Simulation summary

Mg5CuAu4 (P4/mmm, no. 123) was studied in r²SCAN, where its DOS at the Fermi level (SOC included) equals 0.28 per eV per atom.

HfNiPdAl (P6_3mc, no. 186) was studied in r²SCAN, where its DOS at the Fermi level (SOC included) equals 0.59 per eV per atom.

Within r²SCAN, Pd2Au8In (C2/m, no. 12) is found to have a DOS at the Fermi level (SOC included) of 0.35 per eV per atom.

Within r²SCAN, Hf2TiNbC4 (P2/m) is found to have a DOS at the Fermi level (SOC included) of 0.21 per eV per atom and a SOC-corrected cohesive energy of 7.64 eV atom⁻¹.

KTl2RuBr8 (P2/m, no. 10) was studied in r²SCAN+rVV10, where its DOS at the Fermi level (SOC included) equals 0.59 per eV per atom.

Within r²SCAN, Co8Pt3 (C2/m) is found to have a DOS at the Fermi level (SOC included) of 0.83 per eV per atom and a SOC-corrected cohesive energy of 4.83 eV atom⁻¹.

MgAuGa (P-62m, no. 189) was studied in r²SCAN, where its DOS at the Fermi level (SOC included) equals 0.26 per eV per atom.

La6Ir4Pd (I-42m, no. 121) was studied in r²SCAN, where its DOS at the Fermi level (SOC included) equals 0.57 per eV per atom.

Sr3Pd2Sb3 (Cmcm) was studied in r²SCAN+rVV10, where its DOS at the Fermi level (SOC included) equals 0.28 per eV per atom.

Ba2Au4GeSi3 (P-4m2, no. 115) was studied in r²SCAN, where its DOS at the Fermi level (SOC included) equals 0.44 per eV per atom.

Within r²SCAN+rVV10, RbNp2S4 (P2/m, no. 10) is found to have a DOS at the Fermi level (SOC included) of 0.22 per eV per atom.

NdMgPt (P-62m, no. 189) was studied in r²SCAN, where its DOS at the Fermi level (SOC included) equals 0.76 per eV per atom.

NiPt3Ag2 (P-3m1) was studied in r²SCAN, where its DOS at the Fermi level (SOC included) equals 0.62 per eV per atom.

BaHg6 (Pnma) was studied in r²SCAN, where its DOS at the Fermi level (SOC included) equals 0.48 per eV per atom.

Within r²SCAN, La2WCrC3 (Cm) is found to have a DOS at the Fermi level (SOC included) of 0.45 per eV per atom and a SOC-corrected cohesive energy of 6.14 eV atom⁻¹.

Ta2Pd (P4/nmm, no. 129) was studied in r²SCAN, where its DOS at the Fermi level (SOC included) equals 0.82 per eV per atom.